We ran PBE+D3(BJ) on MgHgI4 (P-4m2) and found that its direction-averaged hole mass mh (harmonic mean) is 0.802 m0, its G_VRH is 5.32 GPa, its E_Hill is 14.07 GPa, its elastic stiffness constant C11 is 30.30 GPa and its elastic stiffness constant C12 is 3.54 GPa. We ran GGA-PBE on TiWO5 (Pmn21) (-0.8% biaxial strain in the (001) plane) and found that its direction-averaged hole mass mh (harmonic mean) is 2.474 m0, its strain energy is 1.198 meV atom⁻¹ and its average in-plane normal stress (+ tensile, − compressive) is -1.820 GPa. We ran GGA-PBE on In3GaP4 (Cm) (-1.5% biaxial strain in the (001) plane) and found that its direction-averaged hole mass mh (harmonic mean) is 0.161 m0, its strain energy is 4.183 meV atom⁻¹ and its average in-plane normal stress (+ tensile, − compressive) is -1.779 GPa. When InGa₂AlP₄ (Cm) is calculated with GGA-PBE, the direction-averaged hole mass mh (harmonic mean) is 0.225 m0. We ran GGA-PBE on SnCO₄ (Cc) (remark: doubtful) and found that its direction-averaged hole mass mh (harmonic mean) is 5.091 m0. When PbSc₂SnO₆ (R32) is calculated with GGA-PBEsol, the direction-averaged hole mass mh (harmonic mean) is 3.163 m0. We ran optB88-vdW on SbNbCl₈ (Cmmm) and found that its direction-averaged hole mass mh (harmonic mean) is 1.053 m0. When Pb2SnTiO6 (Pmm2) is calculated with GGA-PBE (remark: doubtful), the direction-averaged hole mass mh (harmonic mean) is 0.696 m0. When h-BN (P63/mmc) (+1% biaxial strain in the (0001) plane) is calculated with r²SCAN (remark: doubtful), the direction-averaged hole mass mh (harmonic mean) is 1.001 m0. We ran vdW-DF2 on Ba2SrTi3O9 (P-3m1) (-1% uniaxial strain along [11-20]) and found that its direction-averaged hole mass mh (harmonic mean) is 1.207 m0. When ordered Sc₀.₅In₀.₅N (R3̄m) is calculated with revTPSS, the direction-averaged hole mass mh (harmonic mean) is 0.408 m0. We ran GGA-PBE on NaLiNb₂O₆ (R3) (+1% equibiaxial strain in (0001)) (remark: doubtful) and found that its direction-averaged hole mass mh (harmonic mean) is 3.008 m0. We ran WC on HgZn₃S₂Se₂ (Amm2) (+2% equibiaxial strain in (010)) and found that its direction-averaged hole mass mh (harmonic mean) is 0.194 m0, its strain energy is 6.028 meV atom⁻¹ and its average in-plane normal stress (+ tensile, − compressive) is 2.072 GPa. We ran revPBE on Tl2CdTiTe4 (I-42m) and found that its direction-averaged hole mass mh (harmonic mean) is 0.662 m0. When SiO₂ (silicon dioxide) (Ima2) (+1.6% equibiaxial strain in (001)) is calculated with GGA-PBEsol (remark: doubtful), the direction-averaged hole mass mh (harmonic mean) is 5.385 m0. When Cd₃SSe₂ (R3) (+1% equibiaxial strain in (0001)) is calculated with r²SCAN, the direction-averaged hole mass mh (harmonic mean) is 0.294 m0, the strain energy is 1.150 meV atom⁻¹ and the average in-plane normal stress (+ tensile, − compressive) is 0.835 GPa.